DFT results

| formula | space group | method | G<sub>H</sub> [GPa] | isotropic Young's modulus in the Voigt–Reuss–Hill (VRH) scheme [GPa] | c<sub>11</sub> [GPa] | c<sub>12</sub> [GPa] | c<sub>13</sub> [GPa] | c<sub>33</sub> [GPa] |
|---|---|---|---|---|---|---|---|---|
| Cd<sub>3</sub>SnSeTe<sub>3</sub> | P4/mmm, tetragonal | PET-OMAD-S (machine-learned potential) | 23.28 | 60.75 | 79.82 | 46.39 | 27.62 | 104.3 |